Calculated properties

Task: estimate the DFT-PBE result for a (101)-oriented surface of CuRh<sub>2</sub> (I4/mcm, no. 140) (7.3 Å film).
Answer: average nearest-neighbor distance 2.504 Å, film thickness (nucleus to nucleus) 6.446 Å and shortest interatomic distance d<sub>min</sub> 2.439 Å

Q: What does DFT (LDA) give for a (100)-oriented surface of Ge<sub>2</sub>Si<sub>4</sub>W<sub>3</sub> (C2/m, no. 12) (11.8 Å film)?
A: The average nearest-neighbor distance is 2.509 Å, the film thickness (nucleus to nucleus) is 11.16 Å and the shortest interatomic distance d<sub>min</sub> is 2.390 Å.

Task: estimate the DFT (LDA) result for a (100) surface slab of AlNaSi (about 8 Å thick, with Sn for the outermost Al).
Answer: average nearest-neighbor distance 2.688 Å, out-of-plane distance between the outermost atoms 6.687 Å and substituent–host nearest-neighbor distance in the film 2.632 Å

Q: What does DFT-PBEsol give for a (010)-oriented surface of MoSi<sub>2</sub>Ti (P-6m2, no. 187) (4.4 Å film)?
A: The average nearest-neighbor distance is 2.485 Å, the film thickness (nucleus to nucleus) is 2.684 Å and the shortest interatomic distance d<sub>min</sub> is 2.339 Å.

Q: What does DFT-PBE give for a (11-20)-oriented surface of C<sub>3</sub>Hf<sub>4</sub>N (R-3m, no. 166) (6.6 Å film)?
A: The average nearest-neighbor distance is 2.139 Å, the film thickness (nucleus to nucleus) is 4.758 Å and the shortest interatomic distance d<sub>min</sub> is 2.108 Å.

Task: estimate the DFT-PBEsol result for a (11-20)-oriented surface of CdSeSnTe (R3m, no. 160) (6.4 Å film).
Answer: average nearest-neighbor distance 2.723 Å, film thickness (nucleus to nucleus) 5.344 Å and shortest interatomic distance d<sub>min</sub> 2.634 Å

Task: estimate the DFT-PBE result for a (100)-oriented surface of GaSn (I-4m2, no. 119) (11.1 Å film).
Answer: average nearest-neighbor distance 2.857 Å, film thickness (nucleus to nucleus) 8.473 Å and shortest interatomic distance d<sub>min</sub> 2.851 Å

Task: estimate the DFT-PBE result for a (11-20)-oriented surface of PbSSnTe (R3m, no. 160) (6.6 Å film).
Answer: average nearest-neighbor distance 2.742 Å, film thickness (nucleus to nucleus) 4.619 Å and shortest interatomic distance d<sub>min</sub> 2.554 Å

Q: What does DFT-PBEsol give for a (010)-oriented surface of dicobalt germanide (Pnma, no. 62) (7.6 Å film)?
A: The average nearest-neighbor distance is 2.353 Å, the film thickness (nucleus to nucleus) is 6.062 Å and the shortest interatomic distance d<sub>min</sub> is 2.321 Å.

Task: estimate the DFT-PBEsol result for a (11-20)-oriented surface of CGePbSn (R3m, no. 160) (4.1 Å film).
Answer: average nearest-neighbor distance 2.252 Å, film thickness (nucleus to nucleus) 3.251 Å and shortest interatomic distance d<sub>min</sub> 2.097 Å

Q: What does DFT-PBEsol give for a (110)-oriented surface of cubic scandium nitride (6.3 Å film)?
A: The average nearest-neighbor distance is 2.067 Å, the film thickness (nucleus to nucleus) is 4.482 Å and the shortest interatomic distance d<sub>min</sub> is 2.065 Å.

Q: What does DFT-PBE give for a (100)-oriented surface of CoGeNiSi (P2<sub>1</sub>, no. 4) (13.7 Å film)?
A: The average nearest-neighbor distance is 2.337 Å, the film thickness (nucleus to nucleus) is 12.53 Å and the shortest interatomic distance d<sub>min</sub> is 2.284 Å.

Q: What does DFT-PBEsol give for a (10-10)-oriented surface of 2H-calcium digermanide (13.8 Å film)?
A: The average nearest-neighbor distance is 2.653 Å, the film thickness (nucleus to nucleus) is 13.31 Å and the shortest interatomic distance d<sub>min</sub> is 2.460 Å.

Task: estimate the DFT-PBEsol result for the (010) surface of FeNiB2 (P21/m) (6.0 Å film) (remark: doubtful).
Answer: average nearest-neighbor distance 1.910 Å, film thickness (nucleus to nucleus) 4.435 Å and shortest interatomic distance d<sub>min</sub> 1.754 Å

Task: estimate the DFT-PBE result for a (110)-oriented surface of cubic gallium arsenide (16.3 Å film).
Answer: average nearest-neighbor distance 2.486 Å, film thickness (nucleus to nucleus) 14.77 Å and shortest interatomic distance d<sub>min</sub> 2.466 Å

Task: estimate the DFT-PBE result for a (001)-oriented surface of PtRu<sub>2</sub> (Immm, no. 71) (8.3 Å film).
Answer: average nearest-neighbor distance 2.620 Å, film thickness (nucleus to nucleus) 6.550 Å and shortest interatomic distance d<sub>min</sub> 2.614 Å

Q: What does DFT-PBEsol give for a (10-11)-oriented surface of CoFe<sub>4</sub> (R-3m, no. 166) (8.3 Å film) (remark: doubtful)?
A: The average nearest-neighbor distance is 2.322 Å, the film thickness (nucleus to nucleus) is 7.575 Å and the shortest interatomic distance d<sub>min</sub> is 2.283 Å.

Q: What does DFT-PBEsol give for the (001) surface of InBeN (Cmce) (5.0 Å film)?
A: The average nearest-neighbor distance is 1.768 Å, the film thickness (nucleus to nucleus) is 4.243 Å and the shortest interatomic distance d<sub>min</sub> is 1.539 Å.

Q: What does DFT-PBEsol give for a (100)-oriented surface of CoNiSi<sub>4</sub> (P4/nmm, no. 129) (3.8 Å film)?
A: The average nearest-neighbor distance is 2.279 Å, the film thickness (nucleus to nucleus) is 2.033 Å and the shortest interatomic distance d<sub>min</sub> is 2.259 Å.

Task: estimate the DFT-PBE result for a (010)-oriented surface of MnP-type cobalt arsenide (7.0 Å film).
Answer: average nearest-neighbor distance 2.291 Å, film thickness (nucleus to nucleus) 5.462 Å and shortest interatomic distance d<sub>min</sub> 2.259 Å

Q: What does DFT-PBEsol give for the (010) surface of SrCaCd4Sb4 (C2/m) (4.7 Å film)?
A: The average nearest-neighbor distance is 2.891 Å, the film thickness (nucleus to nucleus) is 3.092 Å and the shortest interatomic distance d<sub>min</sub> is 2.810 Å.

Task: estimate the PBE+D3(BJ) result for a free-standing 2D crystal of S<sub>3</sub>Sb<sub>4</sub>Se<sub>3</sub> (P2/m, no. 10) (1 layer).
Answer: average nearest-neighbor distance 2.725 Å, out-of-plane distance between the outermost atoms 6.997 Å, lattice parameter a 3.938 Å and cell parameter along the b axis 6.807 Å

Q: What does DFT-PBE give for the (010) surface of TiAl2 (Cmmm) (18.2 Å film)?
A: The average nearest-neighbor distance is 2.730 Å, the film thickness (nucleus to nucleus) is 16.41 Å and the shortest interatomic distance d<sub>min</sub> is 2.684 Å.

Q: What does DFT-PBEsol give for a (11-20)-oriented surface of MoN<sub>2</sub>W (P3m1, no. 156) (5.8 Å film)?
A: The average nearest-neighbor distance is 1.952 Å, the film thickness (nucleus to nucleus) is 4.638 Å and the shortest interatomic distance d<sub>min</sub> is 1.912 Å.

Q: What does DFT-PBE give for the (001) surface of Ti2C (Fd-3m) (4.3 Å film)?
A: The average nearest-neighbor distance is 2.093 Å, the film thickness (nucleus to nucleus) is 2.331 Å and the shortest interatomic distance d<sub>min</sub> is 2.083 Å.

Task: estimate the DFT-PBEsol result for the (001) surface of theta-Al2O3 (C2/m) (5.5 Å film).
Answer: average nearest-neighbor distance 1.751 Å, film thickness (nucleus to nucleus) 4.276 Å and shortest interatomic distance d<sub>min</sub> 1.716 Å

Task: estimate the PBE+D3(BJ) result for a free-standing 2D crystal of HfS<sub>8</sub>TiZr<sub>2</sub> (Amm2, no. 38) (2 layers).
Answer: average nearest-neighbor distance 2.425 Å, out-of-plane distance between the outermost atoms 13.33 Å and average spacing between adjacent layers 7.498 Å

Task: estimate the DFT-PBEsol result for a (110)-oriented surface of CoFeNi<sub>2</sub> (Pmmm, no. 47) (4.0 Å film).
Answer: average nearest-neighbor distance 2.381 Å, film thickness (nucleus to nucleus) 2.006 Å and shortest interatomic distance d<sub>min</sub> 2.361 Å

Task: estimate the DFT-PBEsol result for the (10-10) NaLi₆Sc surface (R-3m) (5.8 Å thick film).
Answer: average nearest-neighbor distance 2.929 Å, film thickness (nucleus to nucleus) 5.825 Å and shortest interatomic distance d<sub>min</sub> 2.758 Å

Task: estimate the DFT-r2SCAN result for a (001)-oriented surface of rock-salt niobium monocarbide (11.1 Å film).
Answer: average nearest-neighbor distance 2.184 Å, film thickness (nucleus to nucleus) 9.067 Å and shortest interatomic distance d<sub>min</sub> 2.099 Å

Q: What does DFT-PBEsol give for a (11-20)-oriented surface of GaIn<sub>2</sub>P<sub>3</sub> (P3m1, no. 156) (10.1 Å film)?
A: The average nearest-neighbor distance is 2.432 Å, the film thickness (nucleus to nucleus) is 8.796 Å and the shortest interatomic distance d<sub>min</sub> is 2.315 Å.

Task: estimate the DFT-PBE result for a (010)-oriented surface of GePt<sub>2</sub>Si (P2<sub>1</sub>/m, no. 11) (7.4 Å film).
Answer: average nearest-neighbor distance 2.416 Å, film thickness (nucleus to nucleus) 5.967 Å and shortest interatomic distance d<sub>min</sub> 2.366 Å